With DFT-PBEsol, we obtain for the band of the symmetric C-H stretch of CH3 bonded to Ga (2 modes per cell) at the reacting site after the step O-H* + GaMe3 → O-GaMe2* + CH4 on α-cristobalite SiO₂(101) slab bearing 4.9 single silanols (≡Si-OH) per square nanometer of surface (supercell cross-section 1.6 nm²) (remark: such values missed their lab check in r2SCAN+rVV10; the product may have lower forms) an ω_harm (intensity-weighted mean) of 2961 cm⁻¹.
With HSE06 on r²SCAN geometries, we obtain for Cl-doped SnO₂ (P42/mnm, 2.08% of O sites substituted, 1.1×10²¹ cm⁻³) (neutral dopants in a periodic supercell, undoped r2SCAN lattice parameters, C_2v site symmetry, without SOC) (remark: this method missed its lab check; another form is close in energy, and other methods may prefer it) a m*_opt ∥ c (undoped host, rigid bands, same n) of 0.338 m_0 and an optical effective mass normal to c of the undoped host at the same electron density in the rigid-band approximation of 0.416 m_0.
With rev-vdW-DF2//r²SCAN+rVV10, we obtain for the reaction N-H* + SiMe2(tBu)(NMe2) → N-SiMe2(tBu)* + HNMe2 (SiMe2(tBu)(NMe2) = (tert-butyl)(dimethylamino)dimethylsilane) on amorphous Si₃N₄ film surface with NH₂ and NH site densities of 4.3 and 4.3 nm⁻², respectively (simulation cell cross-section 1.16 nm²) (remark: not checked against measurements; its edge-sharing tetrahedra may be unusually reactive; one patch of a glass that a learned potential made; the slab has a lower form) a ΔE_r for forming the adsorbed products from the non-interacting reactants of -0.78 eV, a reaction energy including product desorption, relative to the separated reactants of -0.49 eV and a gaseous product desorption energy of 0.29 eV.
Calculations on HfO₂ in the polar orthorhombic Pca2_1 phase ((111) film, biaxial strain ε = +2%, uniform switching, spacer layer becoming polar and polar layer becoming spacer) with r²SCAN+rVV10 (remark: not checked against measurements) yield an activation barrier for ferroelectric switching of 65.1 meV per formula unit, a spontaneous polarisation along c, taken as half the switched charge of 48.6 μC/cm² and an out-of-plane spontaneous polarization of 27.7 μC/cm².